Computed values

Task: estimate the RPBE result for a single Pb atom adsorbed on clean TiN(111) with Ti as the outermost layer (remark: the same calculation in r2SCAN+rVV10 missed its lab check on metal adatoms; the program warned about an electronic state; the slab's magnetism may be an artefact).
Answer: adsorption energy from the free atom (negative if bound) -3.592 eV

Q: What does HSE06-D3(BJ)//r2SCAN+rVV10 give for the reaction Si(SiH3)4(g) + H* → Si(SiH3)3* + SiH4(g) (exchange with a surface group; the two bonds swap partners) at a surface Ge atom on H/Ge(001)-(2×1) (2.56 nm² cell) (remark: not checked against measurements)?
A: The adsorption energy before reaction (negative if bound) is -0.82 eV and the reaction energy (from the separated reactants to the separated products) is -0.99 eV.

Q: What does HSE06 hybrid DFT give for the Nb_Hf-V_O associate in baddeleyite-type HfO2 (charge -3, spin 1, on the O site with 3 Hf at a mean 2.08 Å, about C1 symmetry, nucleus: O with 2 Hf at 1.99 to 2.06 Å and 1 Nb at 2.10 Å, 2.1 Å from the atom with the most spin) (remark: the ground state is unsure)?
A: The principal ¹⁷O hyperfine value (smallest in size) is 0.70 MHz, the principal ¹⁷O hyperfine value (middle in size) is 2.87 MHz, the principal ¹⁷O hyperfine value (largest in size) is 6.25 MHz and the core-polarization part of the isotropic ¹⁷O hyperfine coupling is 0.70 MHz.

Q: What does ωB97X-D3(BJ) give for the product adduct in the gas-phase ligand-exchange reaction of In(CH3)3 with BBr3 to give In(CH3)2Br and BBr2CH3 (singlet)?
A: The entropy at 298 K and 1 bar relative to the separated reactants is -187.0 J/(mol K), the In-Br distance (additional bond between the two reactants) is 2.69 Å, the In-Br Mayer bond order (additional bond between the two reactants) is 0.45, the H-B distance (additional bond between the two reactants) is 2.24 Å, the H-B Mayer bond order (additional bond between the two reactants) is 0.12 and the total Hirshfeld charge on the first reactant's atoms is 0.17 e.